According to r2SCAN, hexagonal La3Ir2PdSn3 (#189) has a reflectance (450 nm) of 48 %, a reflectance (550 nm) of 50 %, a reflectance (633 nm) of 50 % and a reflectance (650 nm) of 51 %.

At the r2SCAN level, monoclinic Au6Ge2Bi (#12) shows a reflectance (450 nm) of 74 %, a reflectance (550 nm) of 76 %, a reflectance (633 nm) of 77 % and a reflectance (650 nm) of 77 %.

At the r2SCAN level, tetragonal Ba2Pd4AuGa3 (#115) shows a reflectance (450 nm) of 46 %, a reflectance (550 nm) of 54 %, a reflectance (633 nm) of 59 % and a reflectance (650 nm) of 58 %.

According to r2SCAN, tetragonal SrZnSbH (#129) has a reflectance (450 nm) of 49 %, a reflectance (550 nm) of 40 %, a reflectance (633 nm) of 35 % and a reflectance (650 nm) of 35 %.

At the r2SCAN level, orthorhombic Sc6RuRh5 (#65) shows a reflectance (450 nm) of 32 %, a reflectance (550 nm) of 44 %, a reflectance (633 nm) of 59 % and a reflectance (650 nm) of 61 %.

At the r2SCAN level, orthorhombic Ca7Tl3N2 (#65) shows a reflectance (450 nm) of 39 %, a reflectance (550 nm) of 41 %, a reflectance (633 nm) of 38 % and a reflectance (650 nm) of 38 %.

At the r2SCAN level, Ta3Si (Pnma) shows a reflectance (450 nm) of 52 %, a reflectance (550 nm) of 54 %, a reflectance (633 nm) of 54 % and a reflectance (650 nm) of 54 %.

According to r2SCAN, monoclinic Ni2GaP (#14) has a reflectance (450 nm) of 47 %, a reflectance (550 nm) of 53 %, a reflectance (633 nm) of 54 % and a reflectance (650 nm) of 54 %.

At the r2SCAN level, Mo2Ru5SiB2 (P4/mbm) shows a reflectance (450 nm) of 54 %, a reflectance (550 nm) of 55 %, a reflectance (633 nm) of 59 % and a reflectance (650 nm) of 60 %.

According to r2SCAN, pyrite-type PdSe2 has a reflectance (450 nm) of 47 %, a reflectance (550 nm) of 42 %, a reflectance (633 nm) of 39 % and a reflectance (650 nm) of 40 %.

According to r2SCAN, CaAu6Zn2 (P6/mmm) has a reflectance (450 nm) of 63 %, a reflectance (550 nm) of 63 %, a reflectance (633 nm) of 65 % and a reflectance (650 nm) of 65 %.

At the r2SCAN+rVV10 level, rhombohedral Ag4Sb3Se8 (#166) shows a reflectance (450 nm) of 41 %, a reflectance (550 nm) of 36 %, a reflectance (633 nm) of 34 % and a reflectance (650 nm) of 34 %.

According to r2SCAN, orthorhombic Ca6Pd5 (#71) has a reflectance (450 nm) of 47 %, a reflectance (550 nm) of 64 %, a reflectance (633 nm) of 70 % and a reflectance (650 nm) of 71 %.

According to r2SCAN+U, trigonal AlCrAsO6 (#163) has a reflectance (450 nm) of 11 %, a reflectance (550 nm) of 8 %, a reflectance (633 nm) of 9 % and a reflectance (650 nm) of 10 %.

At the r2SCAN level, monoclinic Mg2In2Sn (#15) shows a reflectance (450 nm) of 72 %, a reflectance (550 nm) of 75 %, a reflectance (633 nm) of 80 % and a reflectance (650 nm) of 81 %.

According to r2SCAN, tetragonal Ba2CuIO6 (#139) has a reflectance (450 nm) of 8 %, a reflectance (550 nm) of 20 %, a reflectance (633 nm) of 22 % and a reflectance (650 nm) of 23 %.

According to r2SCAN, Y2Co2B2C (C2/m) has a reflectance (450 nm) of 46 %, a reflectance (550 nm) of 48 %, a reflectance (633 nm) of 48 % and a reflectance (650 nm) of 48 %.

At the r2SCAN+U level, Magnéli phase V5O9 (P-1) shows a reflectance (450 nm) of 16 %, a reflectance (550 nm) of 14 %, a reflectance (633 nm) of 20 % and a reflectance (650 nm) of 21 %.

According to r2SCAN, monoclinic Y6RhSe3S2 (#12) has a reflectance (450 nm) of 26 %, a reflectance (550 nm) of 28 %, a reflectance (633 nm) of 38 % and a reflectance (650 nm) of 39 %.

At the r2SCAN+rVV10 level, triclinic C20H28AuS6 (#2) shows a reflectance (450 nm) of 14 %, a reflectance (550 nm) of 12 %, a reflectance (633 nm) of 10 % and a reflectance (650 nm) of 10 %.

According to r2SCAN, Zr4CN3 (R-3m) has a reflectance (450 nm) of 18 %, a reflectance (550 nm) of 68 %, a reflectance (633 nm) of 88 % and a reflectance (650 nm) of 89 %.

According to r2SCAN, monoclinic LuNi2B2 (#15) has a reflectance (450 nm) of 45 %, a reflectance (550 nm) of 52 %, a reflectance (633 nm) of 53 % and a reflectance (650 nm) of 54 %.

At the r2SCAN level, hexagonal HoPtIn (#189) shows a reflectance (450 nm) of 50 %, a reflectance (550 nm) of 49 %, a reflectance (633 nm) of 48 % and a reflectance (650 nm) of 47 %.

According to r2SCAN, Co7Ir (Fm-3m) has a reflectance (450 nm) of 59 %, a reflectance (550 nm) of 66 %, a reflectance (633 nm) of 64 % and a reflectance (650 nm) of 65 %.